Calculated properties

1. dissociative electron attachment to gas-phase TaO2(OH) yielding TaO(OH)⁻ + O: PBE0-D3(BJ)//ωB97X-D3(BJ) (remark: not checked against measurements) 0 K thermochemical limit for the reaction 5.42 eV
2. an isolated pair of neutral Mg and Ni atoms, lowest electronic state found, head-on collision, by centre-of-mass energy: scalar-relativistic r2SCAN (remark: not checked against measurements) internuclear separation at closest approach for E = 1000 eV 0.4342 Å, internuclear separation at closest approach for E = 3000 eV 0.2874 Å
3. gas-phase negative ion formation via e⁻ + SiCl2(NH2)2 → SiCl(NH2)2 + Cl⁻: B2GP-PLYP-D3(BJ)//ωB97X-D3(BJ) (remark: not checked against measurements) 0 K thermochemical limit for the reaction 1.37 eV
4. Si(111):H (1 H per top Si), etch step (*Si)3SiH + I(g) → (*Si)3Si• + HI(g) (I• taking H), in-plane cell area of 1.15 nm²: HSE06-D3(BJ)//r2SCAN+rVV10 (remark: its k-points omit Γ, so the gap may be too wide; the saddle may be that of another motion) theoretical thin-slab bandgap (transition state, surface states included) 1.47 eV
5. otherwise clean AlAs(110), reaction CH3* → CH3(g) (desorption of a radical) at a surface Al atom, a neighbouring As bears nothing, 1.36 nm² cell: RPBE//r2SCAN+rVV10 (remark: not checked against measurements) desorption reaction energy 1.20 eV
6. Σ3 [1-10] asymmetric tilt grain boundary with (22-1)/(001) boundary planes in fcc Ag: r²SCAN (remark: not checked against measurements) work of separation W_sep to relaxed, clean crystal surfaces 1.68 J m⁻², work of cohesion of the perfect crystal across the grain-boundary planes 2.05 J m⁻²
7. pristine AlN(10-10), C atom (bonded to H, N and C; one of 2 alike) of intact adsorbed pyridine, adsorption density 1.08 nm⁻²: r2SCAN on r2SCAN+rVV10 geometries Bader atomic charge q(C) in the electronic ground state 0.45 e, range (max − min) of C 1s shifts over like atoms in the initial-state approximation 0.11 eV
8. gaseous Al(EtCp)Me2, name: (ethylcyclopentadienyl)dimethylaluminium: binary-encounter-Bethe (BEB) theory on Hartree-Fock orbitals with an ωB97M-V threshold (remark: not checked against measurements) total electron-impact ionization cross section at 50 eV 23.5 Å², total electron-impact ionization cross section at 70 eV 24.7 Å², total electron-impact ionization cross section at 100 eV 23.9 Å², total electron-impact ionization cross section at 200 eV 18.7 Å², total electron-impact ionization cross section at 500 eV 10.8 Å², total electron-impact ionization cross section at 1000 eV 6.52 Å²
9. anatase TiO2, Al-for-Ti substitution, charge +1, spin 1, about Cs symmetry, nucleus: O with 3 Ti at 1.91 to 2.00 Å, 2.73 Å from the atom with the most spin, mean of 2 alike: r2SCAN on HSE06 geometries (remark: a lower, rearranged state exists; the sign means little, as η is near 1) eQV_zz/h at the ¹⁷O nucleus -0.92 MHz
10. clean Rh(111), ordered monolayer of the thiol C12H26S (R-SH → RS* + ½ H2, R = dodecyl), surface density 4.6 molecules per nm², 2 in each cell: optB88-vdW on rev-vdW-DF2 geometries (remark: not checked against measurements; noisy by about 0.05 eV) surface work function prior to functionalisation 5.47 eV
11. CuInP2S6-structured CuInP2S6 in the monolayer limit, with -2% strain applied biaxially, initialized polar and then relaxed, upward dipole: HSE06 on r2SCAN+rVV10 geometries (remark: not checked against measurements) 2D polarization Pz (+z upward, normal to the layers) 4.320 pC/m, electrostatic potential jump across the slab, top minus bottom vacuum 0.488 V
12. gas-phase dissociation Hf(NMe2)(OH)3 → Hf(NMe2)(OH)2 + OH: ωB97M-V//ωB97X-D3(BJ) (remark: not checked against measurements) bond dissociation energy (BDE) at 0 K 5.66 eV
13. R-type H-MoTe2 homobilayer with AbA BcB registry, εxx = εyy = +2%, atomic planes listed from the bottom, A/B/C for anions and a/b/c for cations: rev-vdW-DF2 with spin-orbit coupling (remark: not checked against measurements) valence band maximum at the Γ point with respect to the top-surface vacuum level -4.924 eV, VBM weight on layer 1 from the bottom 46 %, VBM weight on layer 2 from the bottom 54 %, energy of the conduction band bottom at K with the top-side vacuum level set to zero -4.257 eV, proportion of the conduction-band-edge state localised in layer 1 from the bottom 100 %, proportion of the conduction-band-edge state localised in layer 2 from the bottom 0.00 %
14. gas-phase dissociative ionization e⁻ + Ir(C4H6) → Ir + 1,3-C4H6⁺ + 2 e⁻, ligand: butadiene: ωB97M-V//ωB97X-D3(BJ) (remark: not checked against measurements; unsure, as CCSD(T) disagrees; includes a large, rough spin-orbit shift) 0 K thermochemical limit for the reaction 10.76 eV
15. gas-phase reaction Al(CH3)3 + Si(NH2)(OSiH3)3 → Al(NHSi(OSiH3)3)(CH3)2 + CH4, second reactant: a molecular model of an amino group on oxide; surface modeled: silicon oxynitride: ωB97X-D3(BJ) (remark: the new group bends back onto the metal, which a surface may not allow) reaction entropy change ΔS at 298 K and a pressure of 1 bar -73.1 J/(mol K), ZPE correction to ΔH_rxn 4.9 kJ mol⁻¹
16. monoclinic ZrO2, space group P21/c, with Ti substituted on 6.25% of the cation sublattice, polar-phase (111) in-plane lattice, ε∥ = +2%, this phase in its lowest-energy epitaxial orientation, single quasirandom Zr30Ti2O64 supercell: HSE06 on r2SCAN+rVV10 geometries (remark: not checked against measurements) theoretical energy band gap (counting any defect levels) 4.9 eV
17. AlSb, Sn-for-Al substitution: HSE06 (remark: a lower state may be missing; a charge may not be stable; this method missed its lab check on levels) ZPL position for hole capture by a center of charge 0 1.47 eV, lattice reorganization energy λ (h⁺ capture, initial q = 0) 0.16 eV, mean phonon energy of the q → q + 1 hole-capture transition with q = 0 28 meV, lower-bound Huang-Rhys factor for capture of a hole by the defect with charge 0 5.5, classical nonradiative hole-trapping barrier (defect charge 0 before capture) 2.77 eV, peak photon energy emitted if hole capture by the 0 charge state is radiative 1.31 eV
18. gaseous PdOCl, name: chlorooxopalladium: binary-encounter-Bethe (BEB) theory on Hartree-Fock orbitals with an ωB97M-V threshold (remark: not checked against measurements; its ionization threshold is unsure; Hartree-Fock's electronic state may differ from DFT's) Maxwell-averaged electron ionisation rate coefficient ⟨σv⟩ at Te = 2 eV 2e-16 m³/s, Maxwell-averaged electron ionisation rate coefficient ⟨σv⟩ at Te = 3 eV 1.8e-15 m³/s, Maxwell-averaged electron ionisation rate coefficient ⟨σv⟩ at Te = 5 eV 1.2e-14 m³/s, Maxwell-averaged electron ionisation rate coefficient ⟨σv⟩ at Te = 10 eV 6.3e-14 m³/s
19. loss of one H atom from adsorbed CH3C(C)CC(CH3)CHO to the Ru(10-11) surface, leaving CH3C(C)CC(CH3)CO* and H*: harmonic transition-state theory on rev-vdW-DF2 (remark: this method missed its lab check on barriers) 200 °C forward rate constant, log10(k/s⁻¹) 12.5, 300 °C forward rate constant, log10(k/s⁻¹) 12.7, 400 °C forward rate constant, log10(k/s⁻¹) 12.8, log10 of the reverse rate constant in s⁻¹ at 300 °C, per site at unit coverages 7.3
20. clean Cu(111), reaction Hf(NEtMe)4 → C12H31HfN4* + H* (by C-H scission; Hf(NEtMe)4 = tetrakis(ethylmethylamido)hafnium) at a full inhibitor layer of ethanol (bound by EtOH → C2H5O* + ½ H2; 4.7 per nm²), less one molecule per cell,, supercell area of 1.48 nm²: r2SCAN+rVV10 Bader charge of the reacting Cu atom at the transition state 0.08 e, Bader charge of the reacting C atom at the transition state 0.56 e, Bader charge of the reacting H atom at the transition state -0.28 e
21. the aqueous cleavage of the Y-O bond of Y(OH)2(H2O)-OY(OH)2(H2O) (a cluster model of Y2O3) by HF2⁻, 3 further explicit waters, etchant at 1 mol/L, a path on which the metal first binds the new group: ωB97M-V/C-PCM//B3LYP-D4 (remark: this method missed its lab check; the metal has fewer neighbors than in many solids, so may react far more easily than its film; the metal may hold too few waters; ωB97M-V's barriers on metals are below measured ones; forms with a further bridge, which can be much lower, were left out) maximum Gibbs energy rise from the reactants or any minimum to a later transition state at 25 °C 64.9 kJ mol⁻¹, log10 of the pseudo-first-order Eyring rate constant per bond in s⁻¹ at 25 °C and 1 mol/L etchant 1.4
22. gaseous MoCpMe⁻, doublet, anion of: (cyclopentadienyl)(methyl)molybdenum: ωB97M-V//ωB97X-D3(BJ) electronic energy of the sextet relative to the doublet 0.20 eV, Eel(quartet) − Eel(doublet) 0.49 eV
23. vitreous SiO2, reaction Si-O + H2S → Si-SH + H-O of one molecule with one Si-O bond, for one 1.63 Å Si–O bond chosen for its low-energy transition state, attacked Si coordinated by 4 O, leaving O by 2 Si, Si–O–Si angle 117°: r2SCAN+rVV10 (remark: not checked against measurements; a learned potential made the glass) initial-state energy (molecule next to the bond) referenced to the free gas and the bare glass -0.28 eV
24. orthorhombic La3Ni3Zn (space group No. 63), relaxed using the r2SCAN functional, a the shortest axis and c the longest: HSE06 Sharvin conductance per unit area through the (001) plane 0.335 ×10¹⁵ S/m², Sharvin conductance per unit area through the (100) plane 0.452 ×10¹⁵ S/m², Sharvin conductance per unit area through the (010) plane 0.281 ×10¹⁵ S/m², Sharvin conductance per unit area through the (110) plane 0.433 ×10¹⁵ S/m², Sharvin conductance per unit area through the (101) plane 0.447 ×10¹⁵ S/m², Sharvin conductance per unit area through the (011) plane 0.322 ×10¹⁵ S/m²
25. cubic Ir (space group No. 225), lattice vacancy: r²SCAN ΔV_rel, 108-site supercell -5.3 Å^3, ΔSf^vib (vibrational formation entropy) 2.7 k_B
26. two-atom system of uncharged Si and P in free space, zero of energy at infinitely separated atoms, lowest electronic state obtained: scalar-relativistic Hartree-Fock (remark: not checked against measurements) V(r = 0.125 Å) 10679.6 eV, V(r = 0.15 Å) 7842.8 eV, V(r = 0.2 Å) 4574.5 eV, V(r = 0.25 Å) 2875.8 eV, V(r = 0.3 Å) 1930.6 eV, V(r = 0.35 Å) 1376.4 eV
27. bixbyite In2O3, C–F complex (C_O–F_O), charge -1, atom: C with 4 In at 2.12 to 2.16 Å, part of the defect: r²SCAN ground-state q_Bader(C) -1.37 e
28. 2×2-reconstructed GaN(0001) with N adatoms and H termination outside the reaction site, reaction C2H5* + H* → C2H6(g) (recombinative desorption) at an adatom and the nearest rest atom (N-C2H5 and Ga-H), surface supercell of 1.05 nm²: transition-state theory on HSE06-D3(BJ)//r2SCAN+rVV10 (remark: r2SCAN+rVV10 missed its lab check on barriers; the reference surface relaxed to a lower form) log10 of the rate coefficient for crossing the barrier, in s⁻¹, at 700 °C -4.4, log10 of the rate coefficient for crossing the barrier, in s⁻¹, at 900 °C -0.8, log10 of the rate coefficient for crossing the barrier, in s⁻¹, at 1100 °C 1.7
29. Ti(NH2)Br4(a) → Ti(NH2)Br3(a) + Br(a) on TiN(100)-N/Ti: optB88-vdW//rev-vdW-DF2 (remark: the same calculation in rev-vdW-DF2 missed its lab check) activation barrier relative to the adsorbed reactant 0.47 eV
30. tetragonal HfSiO4 (space group No. 141), Ge-for-Hf substitution, most favourable atomic arrangement for each defect charge: HSEsol (remark: not checked against measurements) lowest principal value of the elastic dipole tensor for q = -2, EF = E_VBM (positive = expansive) 16.0 eV, P2 (principal elastic dipole components ordered P1 ≤ P2 ≤ P3, positive = expansive), q = -2, EF = E_VBM 16.0 eV, P_max(q = -2, EF = E_VBM), largest eigenvalue of the elastic dipole tensor (positive = expansion) 19.0 eV
31. wurtzite AlN with Mg on 25% of the cation sites and W on 8.33% of the cation sites, stress-free, one quasi-random Al32Mg12W4N48 cell: r2SCAN+rVV10 (remark: not checked against measurements) a lattice parameter 3.205 Å, unit-cell edge c 5.040 Å
32. amorphous InGaO_x (In/Ga = 1/2), Ga atom (bonded to 4 O at 1.81 to 1.89 Å) (the 2nd highest in coupling of 3 such), non-defective cell, melt-quench realization 2: r2SCAN with semicore states (remark: such values missed their lab check; a learned potential made the glass) ⁷¹Ga quadrupolar coupling constant C_Q -17.0 MHz